DFT results

Compound, Symmetry, Case, Functional, Remark, Result
Ru(cyclo[CCHCHCHCHCH])/Ru(10-11), -, -, rev-vdW-DF2, -, "net atoms-in-molecules (AIM) charge of the adsorbate -0.45 e; ΔWF on adsorption, 0.93 nm² per adsorbate -0.92 eV; harmonic ν_max of the adsorbate 3071 1/cm"
"H-covered Si(001)-2×1, with one P atom just under the site", -, "reaction GeH4(g) + H* → GeH3* + H2(g) (exchange with a surface group; the molecule's Ge atom gives one of its own H atoms to the leaving group, and takes the surface's) at a surface Si atom, in-plane supercell area 2.36 nm²", RPBE//r²SCAN+rVV10, not checked against measurements; other bonds change too; the product isn't quite the equation's; the saddle covers only part of the step, "E_a,rev (from adsorbed products) 0.99 eV"
Si0.5Ge0.5(100)-(2×1) slab with every dimer atom bonded to a single F, -, "etch step (*Ge)(*Si)SiF2 + HF(g) → (*Si)SiF3 + *GeH (HF breaking the Si-Ge back bond; once the site has reacted with 1 F2), initial bonded neighbors of one Si at the site: F 1.59 Å, F 1.59 Å, Si 2.34 Å, Ge 2.38 Å, 1.22 nm² slab cell", transition-state theory on ωB97M-V//r²SCAN+rVV10, r2SCAN+rVV10 missed its lab check on barriers; one random arrangement of the alloy, log10 of the reaction rate per free site (s⁻¹) from the gas at 1 Torr and 25 °C -15.6; log10 of the reaction rate per free site (s⁻¹) from the gas at 1 Torr and 250 °C -8.0; log10 of the reaction rate per free site (s⁻¹) from the gas at 1 Torr and 600 °C -3.8; log10(k/s⁻¹) from the adsorbed state at 25 °C -13.6; log10(k/s⁻¹) from the adsorbed state at 250 °C -2.6; log10(k/s⁻¹) from the adsorbed state at 600 °C 3.2
α-Al2O3, R-3c, "W on Al's site, charge +3", HSE06 (partly with r²SCAN force constants) + T-matrix, not checked against measurements; the defect's scattering is probably a little low; a weak resonance can come from the cell's size, resonance frequency for phonon scattering 3.3 THz
CH3OH on Si-terminated tetragonal WSi2(112), -, -, rev-vdW-DF2, -, nearest surface Si distance from adsorbate O 2.00 Å; maximum C-H bond length within the adsorbate 1.10 Å; C–O bond length in the adsorbate 1.47 Å; O–H bond length in the adsorbate 0.98 Å
a-In–Ga–Zn–O with cation ratio In:Ga:Zn = 3:1:1, -, "H atom (neighbours Zn at 1.63 Å (which has 3 O), Zn at 1.75 Å (3 O); nearest O at 2.43 and 2.50 Å) at interstitial H (charge -1; as H on metal; nearest metals Zn at 1.6 Å, Zn at 1.7 Å, In at 2.6 Å, In at 2.7 Å and In at 3.5 Å)", HSE06 on r²SCAN geometries, "such values missed their lab check, which had only other elements; a learned potential made the glass; usually not the lowest form at this charge; includes a lasting rearrangement of the glass", nuclear quadrupole coupling constant C_Q of ²H 0.050 MHz; EFG tensor asymmetry 0.82
clean Cu(111) surface, -, "HfCl4 adsorbed on a full inhibitor layer of acetic acid (bound by AcOH → C2H3O2* + ½ H2; 6.7 per nm²), in-plane cell area 1.48 nm²", r²SCAN+rVV10, "not checked against measurements; the inhibitors move aside, over an unknown barrier", energy change on adsorption of the intact molecule (negative if bound) -1.05 eV
CuAu-ordered GaAlAs2, P-4m2, "Bi on Al's site, an ordered alloy", r²SCAN with HSE06 band edges, "spin-orbit coupling matters here, and is left out", (2+/+) charge transition level above the VBM 0.39 eV; (2+/+) charge transition level below the CBM 1.46 eV; (+/0) charge transition level above the VBM 0.94 eV; (+/0) charge transition level below the CBM 0.91 eV
amorphous Si3N4 with 4.3 NH2 and 4.3 NH per nm², -, "reaction N-H* + Hf(NMe2)4 → N-Hf(NMe2)3* + HNMe2 (Hf(NMe2)4 = tetrakis(dimethylamido)hafnium) at a full inhibitor layer of methanesulfonic acid (bound by MeSO3H + NH2* → CH3SO3* + NH3; 3.4 per nm²), less one molecule per cell,, 1.16 nm² cell", optB88-vdW//r²SCAN+rVV10, not checked against measurements; its edge-sharing tetrahedra may be unusually reactive; one patch of a glass that a learned potential made; the slab has a lower form, "ΔE_TS (vs. separated reactants) 0.19 eV; surface reaction barrier starting from the adsorbed state 1.40 eV; change in transition-state energy due to the inhibitor (inhibited − uninhibited, most favorable site on each) 1.13 eV; E(adsorbed products) − E(separated reactants) -0.14 eV; overall reaction energy, separated reactants to separated products -0.24 eV"
the aqueous cleavage of the Si-N bond of Si(NHSiH3)F2-NHSiH3 (a cluster model of silicon nitride) by OH⁻, -, "3 further explicit waters, etchant at 1 mol/L, associative path", r²SCAN-D4/SMD//B3LYP-D4, this method missed its lab check, "ΔG(separated reactants → reactant complex) at 25 °C 24.6 kJ mol⁻¹; Gibbs free energy of the first transition state (Si-O bond formation and H transfer) relative to the separated reactants at 25 °C 36.5 kJ mol⁻¹; G_rel of the 1st intermediate (adduct, T = 25 °C, referenced to separated reactants) -49.4 kJ mol⁻¹; G(TS2) − G(separated reactants) for H transfer at 25 °C -6.0 kJ mol⁻¹; second-intermediate free energy referenced to the free reactants (adduct, 25 °C) -6.9 kJ mol⁻¹; product-complex free energy at 25 °C, referenced to the free reactants -72.6 kJ mol⁻¹"
wurtzite gallium mononitride, "P6_3mc, no. 186", "gold-on-gallium substitution (Au_Ga), spin magnetic moments of 1 and 0 μB in charge states -1 and -2, respectively", DFT-r2SCAN, such energies were too low in their lab check, "vertical emission energy for radiative capture of an electron by the defect in charge state -1 0.13 eV; vertical photoionisation energy for electron release from charge state -2 0.98 eV; vertical luminescence energy for valence-band hole capture, initial defect charge -2 1.38 eV; vertical optical ionization energy, hole to the valence band, initial charge state -1 2.24 eV"
F_O defect in amorphous InGaZnO4, -, "3-fold O site, pre-defect distances 1.89/1.89 Å to Ga and 2.20 Å to In", HSE06 (relaxed in HSE06), a learned potential made the glass; not checked against measurements; one site in one model, "ΔE_rxn of O vacancy filling (½F2 reference, charge 0 → +1, E_F = E_C, negative when favored) -4.64 eV; ΔE_rxn of O vacancy filling (½F2 reference, charge +2 → +1, E_F = E_C, negative when favored) -3.95 eV"
F-terminated m-HfO2(-111) (18.3 F nm⁻²), -, "O atom (bonded to Ru; one of 3 alike) of intact adsorbed RuO4, adsorbed at an areal density of 0.76/nm²", r²SCAN+rVV10, "the surface is metastable, as it has a lower form; a bond of the surface opens", d(O–Ru) 1.67 Å; height above the topmost non-hydrogen atom of the adsorbate-free surface 2.7 Å
4H-SiC, P63mc, "Cd on Si's site, on the hexagonal site of Si, net spin 1 μB at charge -1 and 0 μB at charge -2", DFT-r2SCAN, such values missed their lab check, "relaxation energy in charge state -1, from the equilibrium geometry of charge state -2 0.22 eV; Huang–Rhys factor S for relaxation in charge state -1 from the geometry of charge state -2 3.1; effective vibrational quantum ħΩ at charge -1 along the generalized coordinate Q between charge states -1 and -2 55 meV; relaxation energy in charge state -2, from the equilibrium geometry of charge state -1 0.27 eV; Huang–Rhys factor S for relaxation in charge state -2 from the geometry of charge state -1 3.7; effective vibrational quantum ħΩ at charge -2 along the generalized coordinate Q between charge states -1 and -2 62 meV"
the gas-phase dissociation Cu(N2) → Cu + N2, -, -, B2GP-PLYP-D3(BJ)//ωB97X-D3(BJ), not checked against measurements, BDE(0 K) 0.01 eV
OH on the Si-terminated C49-TiSi2(021) surface (a < c < b), -, -, RPBE//rev-vdW-DF2, the same calculation in rev-vdW-DF2 missed its lab check, formation energy referenced to gas-phase H2O and H2 -0.90 eV
Si2H6* + F* → SiH3SiH2* + HF* on Ir(111) predosed to 11.6 F per nm², -, slab cell with a surface area of 1.03 nm², harmonic transition-state theory on RPBE//rev-vdW-DF2, "a pose with a barely broken bond is lower; an adsorbate has partly split; an adsorbed state may be short-lived; it may split as it lands; only an estimate, as no saddle converged; may be too fast, as any rise to the separated fragments isn't counted", "lg(k_f/s⁻¹) at 200 °C, site-normalised, unit coverages 8.0; lg(k_f/s⁻¹) at 300 °C, site-normalised, unit coverages 8.9; lg(k_f/s⁻¹) at 400 °C, site-normalised, unit coverages 9.5"
*Al(C2H5)2F → *Al(C2H5)F + *C2H5 on the Al-terminated (100) facet of RuAl, -, -, rev-vdW-DF2, -, Al-C separation at the saddle point for the dissociating bond 3.43 Å; TS imaginary mode frequency with a frozen slab (absolute value) 38 1/cm; net Bader charge of the adsorbate at the transition state -1.54 e; zero-point energy correction to the forward activation energy -0.02 eV
a 5-layer stack of WSe2 in AbA BaB CbC BaB AbA stacking, -, "sites lettered from the bottom, anions in capitals", r²SCAN+rVV10, not checked against measurements, "difference in mean electrostatic potential at the atomic sites (layer 2 minus layer 1, counted from the bottom) 7.9 mV; sheet density of electrons donated by layer 1 to layer 2 above -0.08 ×10¹² cm⁻²; difference in mean electrostatic potential at the atomic sites (layer 3 minus layer 2, counted from the bottom) 47.2 mV; sheet density of electrons donated by layer 2 to layer 3 above -1.46 ×10¹² cm⁻²; difference in mean electrostatic potential at the atomic sites (layer 4 minus layer 3, counted from the bottom) -47.2 mV; sheet density of electrons donated by layer 3 to layer 4 above 1.46 ×10¹² cm⁻²"
"Sc-doped polar orthorhombic (Pca2_1) HfO2 with Sc on 6.25% of cation sites, compensating vacancies on 1.56% and uncompensated vacancies on 1.56% of the O sites", -, "mechanically free, single SQS configuration Hf30Sc2O62, uniform polarization flip, spacer layers turn polar and polar layers turn into spacers", r²SCAN+rVV10, not checked against measurements, "energy of the polarization-reversed state with respect to the starting state, for a fixed dopant arrangement 10.6 meV per formula unit; ½ΔP on switching, c-axis component 53.9 μC/cm²"
a-In–Ga–Zn–O with cation ratio In:Ga:Zn = 4:1:1, -, "O atom (bonded to 3 In and 1 Zn; 3.15 Å from the defect) at an O vacancy (charge +2; the missing O was bonded to 4 In; nearest metals In at 2.3 Å, In at 2.3 Å, In at 2.5 Å, In at 2.6 Å and Ga at 3.7 Å)", DFT-r2SCAN, "not checked against measurements; a learned potential made the glass; without the cell's charged background, about 0.2 eV higher per unit of positive charge; with the core hole its sign may differ", "O 1s binding energy shift without final-state effects, relative to the O average in the defect-free film 0.24 eV; initial-state O 1s core-level binding energy shift relative to the same atom in the defect-free structure 0.32 eV"
"Si(100)-(2×1), with one F on each dimer atom", -, "etch step (*Si)2(*SiF)Si• + ClF3(g) → (*Si)2(*SiF)SiF + ClF2(g) (the dangling bond taking F from ClF3), 1.18 nm² cell", HSE06-D3(BJ)//r²SCAN+rVV10 with a ωB97M-V cluster correction, not checked against measurements; a structure isn't fully relaxed; other bonds change too, "overall reaction energy, separated reactants to separated products -3.71 eV; desorption energy of the volatile product 2.55 eV"
BCl* → B* + Cl* on Co(0001), -, -, optB88-vdW//rev-vdW-DF2, the same calculation in rev-vdW-DF2 missed its lab check, barrier height from the adsorbed reactant to the transition state 1.01 eV
Al-terminated Al3Ti(110) with one Al atom in the surface plane replaced by W, -, -, r²SCAN+rVV10 on rescaled rev-vdW-DF2 geometries, the same calculation in rev-vdW-DF2 missed its lab check on pure metals, E_f(W_Al) with respect to solid W and Al 2.70 eV; segregation energy E_seg with respect to the same type of site at a depth of 5.4 Å (negative if this site is favoured) 1.11 eV
atomic H on the Ni/Si-terminated NiSi(010) surface, -, "axes b < a < c, 1.7 H atoms/nm², most stable site", rev-vdW-DF2, -, H z-coordinate relative to the top atoms of the clean slab (positive towards vacuum) 1.44 Å; H–Si nearest-neighbour distance 1.51 Å; H Bader charge -0.59 e
B4 zinc monoxide, -, "copper–vacancy complex (Cu_Zn–v_Zn), charge -2, spin 1/2, about Cs symmetry, nucleus: O with 1 Cu at 1.82 Å and 2 Zn at 1.88 Å, 1.82 Å from the atom with the most spin", PBEsol on HSE06 geometries, -, "isotropic hyperfine parameter a for ¹⁷O -13.6 MHz; oxygen-17 anisotropic hyperfine constant b, defined by A∥ = a + 2b -29.0 MHz; ¹⁷O NQCC 3.70 MHz; spin-up minus spin-down electron count in the atom's Voronoi cell 0.187 electrons"
"wurtzite AlN doped with 16.7% La on the cation sites, with the dopants aligned in continuous columns along the c axis", -, "Al40La8N48 supercell, cell relaxed to zero stress, no domain walls", r²SCAN+rVV10, this method missed its lab check, "piezoelectric strain coefficient d33 3.5 pm/V; piezoelectric strain coefficient d31 -1.9 pm/V; piezoelectric strain coefficient d15 -6.6 pm/V; d33,f of a substrate-clamped film along the c axis 2.46 pm/V"
O2 as a molecular interstitial in an amorphous oxide with cation composition In:Zn = 1:1, -, "at a site beside a void where it rests at charge -1 as a superoxide ion, with O bonded to Zn at 1.99 Å, Zn at 2.09 Å, and O bonded to Zn at 2.32 Å, In at 2.41 Å", HISS, "a learned potential made the glass; not checked against measurements, and a related check on crystals missed; one site in one model; includes a lasting rearrangement of the glass", (-/2-) charge transition level below the CBM 1.54 eV
gas-phase reaction Cu(hfac)(vtms) → Cu(hfac) + SiMe3(vinyl), -, "hfac: hexafluoroacetylacetonato, vtms: vinyltrimethylsilane", a collision-limit estimate on ωB97M(2)//PBE0-D3(BJ), not checked against measurements, "log10 k_∞ (s⁻¹), upper bound, 200 °C -2.0; log10 k_∞ (s⁻¹), upper bound, 300 °C 1.8; log10 k_∞ (s⁻¹), upper bound, 400 °C 4.5"
wurtzite AlN with Ca on 16.7% of the cation sites and Si on 16.7% of the cation sites, -, "stress-free, one quasi-random Al32Ca8Si8N48 cell, single domain", r²SCAN+rVV10, this method missed its lab check, piezoelectric strain coefficient d31 -2.5 pm/V; piezoelectric strain coefficient d15 -3.9 pm/V
a-SiO2 (4.1 OH/nm²), -, "reaction O-H* + SiH3(NiPr2) → O-SiH2(NiPr2)* + H2 (first ligand exchange), A_cell = 1.45 nm²", rev-vdW-DF2//r²SCAN+rVV10, not checked against measurements; includes a rearrangement after desorption; one patch of a glass that a learned potential made, E_des of the gas-phase product -0.24 eV
amorphous HfSiO4, -, "reaction Si-O + H2 → Si-H + H-O of one molecule with one Si-O bond, at one 1.61 Å bond picked as typical, with the attacked Si bonded to 4 O, and the leaving O to 2 Si at an angle of 136° to the bond", PBE0-D3(BJ) on r²SCAN+rVV10 geometries, the same calculation in r2SCAN+rVV10 missed its lab check on reaction energies; a learned potential made the glass; other bonds change too; the search is unsure in glasses with a metal; the attacked bond doesn't fully break, "net reaction energy E_rxn (reference: molecule in vacuum and empty glass matrix, negative values favorable) 1.75 eV"